HSE06 gives Au2Al3 in P-3m1 a computed bandgap energy of 0.00 eV.